First-principles data

surface reaction CH3OH_ads → CH3O_ads + H_ads on Rh(211) with 2.8 × 10¹⁴ cm⁻² of preadsorbed CH2CHCH2, 1.07 nm² surface supercell | harmonic transition-state theory on rev-vdW-DF2 (remark: this method missed its lab check on clean surfaces' barriers; any barrier to entering the layer is left out) | log10 of the reactive sticking coefficient at 300 °C, neglecting site blocking by the layer -3.4
gas-phase ligand exchange Al(CH3)2Cl + Si(CH3)3(N(CH3)2) → Al(N(CH3)2)(CH3)2 + SiCl(CH3)3 | transition-state theory with Eckart tunneling on ωB97M-V//ωB97X-D3(BJ) (remark: not checked against measurements) | log10 rate constant (cm3 molecule-1 s-1, 100 °C, high-P limit) -22.0 | log10 rate constant (cm3 molecule-1 s-1, 200 °C, high-P limit) -20.9 | log10 rate constant (cm3 molecule-1 s-1, 300 °C, high-P limit) -20.2 | log10 rate constant (cm3 molecule-1 s-1, 400 °C, high-P limit) -19.6
an O vacancy near the interface of amorphous HfO2 on monolayer WS2, 4.3 Å into the amorphous HfO2 from interface 2, at a site bonded to 4 Hf | r2SCAN+rVV10 (remark: one site in one model; includes a wider rearrangement of the stack; not converged with the cell's size; a lower structure may be missing; the same calculation in HSE06 missed its lab check) | effective correlation energy U_eff at charge state +1 -0.53 eV
the reaction AlCpCl2* → AlCl2* + (Cp)* on Al-terminated NiAl(100) | rev-vdW-DF2 (remark: this method puts whole depositions too far uphill; an adsorbate's ring lies on the surface, and has nearly left its metal) | ΔEr (each adsorbed species calculated separately) -0.41 eV
the transition state of the gas-phase insertion SiH3N(CH3)2 + GeH2 → CH3N(CH3)SiH2GeH3, singlet path | ωB97X-D3(BJ) | imaginary frequency magnitude 90 cm-1 | Si–H bond length (additional bond between the reactants) 2.11 Å | Mayer bond order for the additional inter-reactant Si-H bond 0.20 | Hirshfeld charge of the first reactant fragment 0.08 e
Ca/Hf co-substituted GaN in the layered hexagonal phase, kept flat, with cation-site fractions of 16.7% and 16.7%, respectively, epitaxially strained to the (0001) plane of the wurtzite phase at +2% biaxial strain, single Ga32Ca8Hf8N48 SQS | r²SCAN (remark: the same calculation in HSE06 missed its lab check) | computed Eg (counting any defect levels) 1.71 eV
amorphous In-Zn oxide (In:Zn = 1:5), O atom (bonded to 1 In and 3 Zn; to 1 In and 2 Zn without the defect; 3.79 Å from the defect) at an O vacancy (charge +2; the missing O was bonded to 2 In and 2 Zn; nearest metals Zn at 2.3 Å, Zn at 2.4 Å, In at 2.4 Å, In at 2.7 Å and Zn at 2.9 Å) | r²SCAN (remark: not checked against measurements; a learned potential made the glass; without the cell's charged background, about 0.2 eV higher per unit of positive charge; with the core hole its sign may differ) | initial-state O 1s binding energy relative to the average for oxygen in the defect-free film 0.44 eV | initial-state O 1s core-level binding energy shift relative to the same atom in the defect-free structure 0.52 eV
bare monoclinic HfO2(001), surface O atom (bonded to 2 Hf, and to Al of the adsorbate; 0.1 Å above the adsorbate-free surface's top heavy atom) beside intact adsorbed AlMe2Cl, coverage 0.95 per nm² | r2SCAN on r2SCAN+rVV10 geometries (remark: the surface is metastable, as it has a lower form; a bond of the surface opens) | Bader charge on O in the ground state -1.45 e | Bader charge of O with the core hole (hole charge included) -0.86 e
HfN in Fm-3m, cubic, fully relaxed (111)[11-2] shear deformation | r²SCAN | true shear stress at a shear strain of 1.4% 2.80 GPa | true shear stress at a shear strain of 3.5% 6.93 GPa | true shear stress at a shear strain of 7% 13.3 GPa | true shear stress at a shear strain of 10.5% 19.5 GPa | true shear stress at a shear strain of 14% 25.4 GPa | true shear stress at a shear strain of 17.5% 30.2 GPa
hexagonal La2O3 in P-3m1, trigonal, (Y_{La}–Al_{La}) defect complex, charge +1, spin 1/2, about C1 symmetry, nucleus: La with 7 O at 2.35 to 2.69 Å, 2.6 Å from the atom with the most spin | HSE06 (remark: a lower, rearranged state exists; the isotropic part lacks core polarization) | lanthanum-139 principal hyperfine constant closest to zero -17.5 MHz | intermediate-magnitude principal value of the ¹³⁹La hyperfine tensor -31.9 MHz | largest-magnitude principal value of the HFC tensor A(¹³⁹La) -33.0 MHz
slab model of the monoclinic Hf0.5Zr0.5O2 (001) surface (P21/c, free-standing, 6 cation layers), Hf/Zr planar ordering, 2×1 surface supercell, bare, 2 La_Hf and 1 V_O per 53 Å² cell, dopants in the second cation layer at the face that was at the lower vacuum level before doping | r2SCAN on r2SCAN+rVV10 geometries (remark: the same calculation in r2SCAN+rVV10 missed its lab check; the doped film is only metastable) | E_seg vs. slab center (negative favors segregation) 0.020 eV per La
a free-standing (112) film of 8 cation layers cut from tetragonal (P42/nmc) Hf0.5Zr0.5O2, indexed on a 3.6 × 3.6 × 5.2 Å cell, Hf and Zr in alternate planes, with 5 H2O taken up on each face per 37 Å² cell | one-shot HSE06 on r2SCAN+rVV10 orbitals and geometries (remark: not checked against measurements; it may have no barrier to the lower form; some molecules are loosely bound and turn easily; sensitive to the arrangement of H; only metastable; the k-mesh can miss a band edge) | IE (higher-E_vac face) 7.16 eV | IP (surface with the lower vacuum level) 6.70 eV | electron affinity χ on the side with the higher vacuum level 1.40 eV | depth of the conduction band minimum below the lower of the two surface vacuum levels 0.94 eV